Calculated properties

## MnFeCo2As2 (Pmc21)
PBEsol+DMFT results
maximum long-time d-shell magnetic moment in the paramagnetic phase: 3.066 μB
largest equal-time local magnetic moment of any d shell: 3.321 μB

## CuZn2AlTe4 (Aem2)
r2SCAN0 results
remark: doubtful: it includes the strain energy of another functional's geometry
total-energy difference E − E(ordered I-42m): 12.08 meV atom⁻¹

## C12H12N2Te2 (P-1), pressurized to 2 GPa
r2SCAN+D3(BJ) results
a-axis length: 6.476 Å
unit-cell parameter b: 7.111 Å
lattice parameter c: 7.395 Å
calculated density: 2.604 g/cm3
average nearest-neighbour interatomic distance: 1.215 Å
minimum first-shell distance around C: 1.079 Å

## Ba2ZrBiO6 (P2_1/c)
LDA results
calculated electronic band gap: 0.00 eV